CuAlSTe [I212121], Co substituting for Al, 1 in 8 by DFT-r2SCAN → total spin magnetic moment of the cell 2.099 μB, maximum local spin moment 2.205 μB
orthorhombic CsH2AsO4 [Fdd2], Cl_O (site 1 of 2), 1 in 16 by MN15-L → total spin magnetic moment of the cell 1 μB, maximum local spin moment 0.319 μB
Al2NP [Pmn21], neutral H interstitial, 32-atom cell by LMBJ (remark: doubtful: the moment doesn't fit the electron count, so bands are partly filled on this k-mesh) → total spin magnetic moment of the cell 0.556 μB, maximum local spin moment 0.072 μB
monoclinic CaCrF5 [C2/c], Lu_Ca, 1 in 4 by r2SCAN+rVV10 → total spin magnetic moment of the cell 13 μB, maximum local spin moment 2.625 μB
Sc2ZnO4 spinel, Cu_Zn, 1 in 4 by r2SCAN+D3(BJ)-ATM → total spin magnetic moment of the cell 1 μB, maximum local spin moment 0.721 μB
orthorhombic Cu2ZnSiSe4, As_Zn, 1 in 4 by r2SCAN+rVV10 → total spin magnetic moment of the cell 1 μB, maximum local spin moment 0.365 μB
trigonal Ga6PAs5 [P31m], neutral V_Ga (site 3 of 3), 36-atom cell by DFT (LDA) (remark: doubtful) → total spin magnetic moment of the cell 0.185 μB, maximum local spin moment 0.055 μB
cubic AuInCr4S8 [F-43m], neutral V_Cr, 28-atom cell by DFT (LDA) → total spin magnetic moment of the cell 17.96 μB, maximum local spin moment 2.843 μB
monoclinic CaOF [C2/m], N_O, 1 in 8 by DFT-PBEsol → total spin magnetic moment of the cell 1 μB, maximum local spin moment 0.353 μB
cubic NaSr4B3N6 [Im-3m], neutral B_N, 28-atom cell by DFT-PBEsol → total spin magnetic moment of the cell 2 μB, maximum local spin moment 0.315 μB
orthorhombic RbHg2F5 [Immm], Cu_Hg, 1 in 10 by DFT-PBEsol → total spin magnetic moment of the cell 1 μB, maximum local spin moment 0.689 μB
rhombohedral Ba3W2O9 [R-3c], Cs_Ba, 1 in 6 by optB88-vdW → total spin magnetic moment of the cell 0.997 μB, maximum local spin moment 0.531 μB
tetragonal Cs2Ag2TiS4 [P4_2/mcm], Sb_Ti, 1 in 4 by DFT-PBEsol → total spin magnetic moment of the cell 0.999 μB, maximum local spin moment 0.151 μB
tetragonal Rb2PtBr2I4 [I4/mmm], S_Br, 1 in 8 by DFT-HSE06 → total spin magnetic moment of the cell 1 μB, maximum local spin moment 0.509 μB
triclinic MnSb2S4 [P-1], Cl_S (site 2 of 4), 1 in 16 by r2SCAN+rVV10 (remark: not the ground state; doubtful: the moment doesn't fit the electron count, so bands are partly filled on this k-mesh) → total spin magnetic moment of the cell 20.23 μB, maximum local spin moment 4.449 μB
TiS3 [P21/m], Pb substituting for S (site 3 of 3), 1 in 24 by TM (remark: doubtful: the moment doesn't fit the electron count, so bands are partly filled on this k-mesh) → total spin magnetic moment of the cell 1.852 μB, maximum local spin moment 0.367 μB
orthorhombic SrHfO3 [Cmcm], Er_Sr (8-fold site), 1 in 8 by DFT-r2SCAN (remark: doubtful) → total spin magnetic moment of the cell 2.444 μB, maximum local spin moment 2.434 μB
ZnO, Au_Zn, 1 in 18 by optB86b-vdW+U → total spin magnetic moment of the cell 0.998 μB, maximum local spin moment 0.332 μB
tetragonal Ir2Pt [I4/mmm], Ni_Pt, 1 in 9 by r2SCAN+rVV10 (remark: doubtful) → total spin magnetic moment of the cell 2.526 μB
Ga2Al2PAs3 [Pmm2], neutral As vacancy (site 2 of 2), 32-atom cell by DFT-r2SCAN (remark: doubtful: the moment doesn't fit the electron count, so bands are partly filled on this k-mesh) → total spin magnetic moment of the cell 0.778 μB, maximum local spin moment 0.119 μB
orthorhombic RbFeS2 [Immm], Mn_Fe, 1 in 8 by DFT-PBEsol → total spin magnetic moment of the cell 1 μB, maximum local spin moment 2.455 μB
orthorhombic K2AgSb [Cmcm], Se_Sb, 12.5% Se by DFT-PBEsol (remark: doubtful) → total spin magnetic moment of the cell 0.245 μB, maximum local spin moment 0.007 μB
rhombohedral CdSbO3 [R3], neutral V_Cd (site 2 of 2), 30-atom cell by vdW-DF-cx (remark: doubtful) → total spin magnetic moment of the cell 0.250 μB, maximum local spin moment 0.063 μB
Ga5Al3As7Sb [Pm], neutral As vacancy (site 4 of 7), 32-atom cell by DFT (LDA) (remark: doubtful) → total spin magnetic moment of the cell 0.000 μB, maximum local spin moment 0.000 μB
rhombohedral BaCoF6 [R-3m], neutral V_F, 32-atom cell by r2SCAN+rVV10 → total spin magnetic moment of the cell 19 μB, maximum local spin moment 3.445 μB
rhombohedral SnSb2Te4 [R-3m], Ti_Sn, 1 in 4 by DFT (LDA) (remark: doubtful: the moment doesn't fit the electron count, so bands are partly filled on this k-mesh) → total spin magnetic moment of the cell 1.478 μB, maximum local spin moment 0.928 μB
triclinic ZnN$_6$ [P1, triclinic], B substitutional on Zn, 1-in-4 replacement by DFT-PBEsol (remark: doubtful: it relaxed to a cell whose proportions differ from the given one's by over 8%) → total spin magnetic moment of the cell 1 μB, maximum local spin moment 0.242 μB
CaMnP2O7 [P-1], Cl substituting for O (site 7 of 7), 1 in 28 by HLE17 → total spin magnetic moment of the cell 19 μB, maximum local spin moment 4.683 μB
tetragonal ZrO2 [P4_2/nmc], Ga_Zr, 1 in 8 by DFT-r2SCAN → total spin magnetic moment of the cell 1 μB, maximum local spin moment 0.116 μB
tetragonal InAl4N5 [I-4], Ge_N (next to 3 Al and 1 In), 1 in 20 by WC → total spin magnetic moment of the cell 1 μB, maximum local spin moment 0.410 μB
monoclinic NaSr2RuO6 [P2_1/c], neutral Na_Ru, 40-atom cell by DFT-PBEsol → total spin magnetic moment of the cell 3 μB, maximum local spin moment 0.577 μB
monoclinic Cu3GaAl2Se6 [C2], Sn_Al (site 1 of 3), 1 in 8 by vdW-DF-C09 (remark: doubtful) → total spin magnetic moment of the cell 0.301 μB, maximum local spin moment 0.051 μB